Crystal; Space group; Case; Functional; Remark; Result
monoclinic Sn₄AsF₄Cl; No. 8; -; rev-vdW-DF2; -; V/N 21 Å3/atom
Ge₂SSe; -; nanosheet, both in-plane lattice constants changed by +4%; WC; without LO-TO splitting; highest-frequency Γ mode without LO–TO splitting 318 cm^-1